{"compound": "gupeiite (triiron silicide)", "system": "keeping the Fe3Al lattice", "method": "SevenNet-0 (machine-learned potential)", "lowest optical phonon at the zone centre (negative if imaginary) [cm⁻¹]": 168.6}
{"compound": "InAlNSb", "space_group": "P3m1", "method": "DFT (LDA)", "lowest optical phonon at the zone centre (negative if imaginary) [cm⁻¹]": 62.67}
{"compound": "HfZrS3Se", "space_group": "P3m1", "method": "MACE-MPA-0+D3(BJ) (machine-learned potential)", "lowest optical phonon at the zone centre (negative if imaginary) [cm⁻¹]": 23.26}
{"compound": "Zn2AsI", "space_group": "R-3m", "method": "PET-MAD-S 1.6 (machine-learned potential)", "lowest optical phonon at the zone centre (negative if imaginary) [cm⁻¹]": -49.40}
{"compound": "P", "system": "sheet, +0.8% uniaxial strain along a shortest lattice vector", "method": "PET-OMat-S (machine-learned potential)", "lowest optical phonon at the zone centre (negative if imaginary) [cm⁻¹]": 127.2}
{"compound": "AgAu2", "space_group": "Immm", "system": "-4.5% biaxial strain in (001), no Poisson relaxation", "method": "DFT (LDA)", "lowest optical phonon at the zone centre (negative if imaginary) [cm⁻¹]": 91.79}
{"compound": "SiSb2O7", "space_group": "P63/m", "method": "DFT-r2SCAN", "lowest optical phonon at the zone centre (negative if imaginary) [cm⁻¹]": 45.65}
{"compound": "TaAsCl", "system": "atomically thin sheet, uniaxially strained by +1.6% along a shortest lattice vector", "method": "DFT-PBEsol", "remark": "doubtful: the cells may differ in a second way, such as a distortion that only some of them made, so their differences needn't come from the stated change", "lowest optical phonon at the zone centre (negative if imaginary) [cm⁻¹]": 92.93}
{"compound": "PtLiAu2", "space_group": "P2/m", "method": "MACE-MPA-0 (machine-learned potential)", "lowest optical phonon at the zone centre (negative if imaginary) [cm⁻¹]": 30.36}
{"compound": "Mg3ZnO4", "space_group": "Pm-3m", "system": "at 10 GPa", "method": "DFT-PBEsol", "lowest optical phonon at the zone centre (negative if imaginary) [cm⁻¹]": 190.9, "mean electronic relative permittivity": 3.613}
{"compound": "tungsten monophosphide", "space_group": "P-6m2", "method": "DFT-PBEsol", "lowest optical phonon at the zone centre (negative if imaginary) [cm⁻¹]": 402.7}
{"compound": "NaSr2SiI", "space_group": "P4mm", "system": "[100]–[001] shear strain: +2.25%", "method": "DFT-PBEsol", "lowest optical phonon at the zone centre (negative if imaginary) [cm⁻¹]": 41.85}
{"compound": "CdZn3SO3", "space_group": "Pm", "system": "under biaxial strain of -0.75% in the (001) plane", "method": "PET-OMat-S (machine-learned potential)", "lowest optical phonon at the zone centre (negative if imaginary) [cm⁻¹]": 41.89}
{"compound": "Zn3VN3", "space_group": "P6_3/mmc", "method": "PET-OMAD-S (machine-learned potential)", "lowest optical phonon at the zone centre (negative if imaginary) [cm⁻¹]": 83.68}
{"compound": "NaMgF3", "space_group": "Pm-3m", "method": "DFT-r2SCAN", "remark": "doubtful: two programs disagree under PBEsol", "lowest optical phonon at the zone centre (negative if imaginary) [cm⁻¹]": -47.15}
{"compound": "CsCu2I3", "space_group": "Cmcm", "method": "DFT-PBEsol", "lowest optical phonon at the zone centre (negative if imaginary) [cm⁻¹]": -37.26, "mean electronic relative permittivity": 4.660, "long-wavelength refractive index (mean over directions)": 2.159}
{"compound": "InAl2N3", "space_group": "Cmc2_1", "method": "DFT-PBE", "lowest optical phonon at the zone centre (negative if imaginary) [cm⁻¹]": 125.9, "mean electronic relative permittivity": 5.542, "long-wavelength refractive index (mean over directions)": 2.354}
{"compound": "wurtzite GaAs", "space_group": "P63mc", "method": "DFT-PBE", "lowest optical phonon at the zone centre (negative if imaginary) [cm⁻¹]": 54.92}
{"compound": "NbV", "space_group": "Cmmm", "system": "under biaxial strain of -2.4% in the (010) plane", "method": "DFT-PBE", "lowest optical phonon at the zone centre (negative if imaginary) [cm⁻¹]": 134.1}
{"compound": "cubic rubidium lead triiodide", "method": "DFT-PBEsol", "lowest optical phonon at the zone centre (negative if imaginary) [cm⁻¹]": -31.99}
{"compound": "NaHF2", "space_group": "R-3m", "system": "-1.2% uniaxial strain along [0001]", "method": "MACE-MPA-0 (machine-learned potential)", "lowest optical phonon at the zone centre (negative if imaginary) [cm⁻¹]": 149.6}
{"compound": "hcp Ag", "space_group": "P63/mmc", "method": "GFN1-xTB (tight binding)", "lowest optical phonon at the zone centre (negative if imaginary) [cm⁻¹]": 65.82}
{"compound": "Pd3Al", "space_group": "Pm-3m", "system": "keeping the Ni3Al lattice", "method": "PET-OMat-S (machine-learned potential)", "lowest optical phonon at the zone centre (negative if imaginary) [cm⁻¹]": 216.5}
{"compound": "WMoS4", "space_group": "P-6m2", "system": "+2.4% uniaxial deformation along [11-20]", "method": "PBE+D3(BJ)", "lowest optical phonon at the zone centre (negative if imaginary) [cm⁻¹]": 31.64, "mean electronic relative permittivity": 12.32, "long-wavelength refractive index (mean over directions)": 3.510}
{"compound": "manganese diiodide", "system": "atomically thin sheet", "method": "DFT-PBE", "remark": "not the ground state", "lowest optical phonon at the zone centre (negative if imaginary) [cm⁻¹]": 61.80}
{"compound": "MgZnO2", "space_group": "P3m1", "system": "-2.25% biaxial strain in (0001), no Poisson relaxation", "method": "DFT-PBEsol", "lowest optical phonon at the zone centre (negative if imaginary) [cm⁻¹]": 119.9, "mean electronic relative permittivity": 3.727, "long-wavelength refractive index (mean over directions)": 1.931}
{"compound": "Cs2Pb2Br3I3", "space_group": "Pmmm", "method": "DFT-PBE", "lowest optical phonon at the zone centre (negative if imaginary) [cm⁻¹]": -39.32}
{"compound": "Zn2PdAl", "space_group": "F-43m", "method": "DFT-PBEsol", "lowest optical phonon at the zone centre (negative if imaginary) [cm⁻¹]": 111.9}
{"compound": "Zr3Si3N8", "space_group": "P-6", "method": "DFT-PBEsol", "lowest optical phonon at the zone centre (negative if imaginary) [cm⁻¹]": -158.3, "mean electronic relative permittivity": 6.078, "long-wavelength refractive index (mean over directions)": 2.465, "birefringence (extraordinary less ordinary index)": 0.091}
{"compound": "CuPt-type InGaP2", "method": "PET-OMat-S (machine-learned potential)", "lowest optical phonon at the zone centre (negative if imaginary) [cm⁻¹]": 56.65}
{"compound": "Bi2MnFeO6", "space_group": "R3", "method": "PET-OMat-S (machine-learned potential)", "lowest optical phonon at the zone centre (negative if imaginary) [cm⁻¹]": -375.8}
{"compound": "wurtzite cadmium(II) sulfide", "system": "-2.4% biaxial strain in (0001), no Poisson relaxation", "method": "DFT-PBE", "lowest optical phonon at the zone centre (negative if imaginary) [cm⁻¹]": 38.89}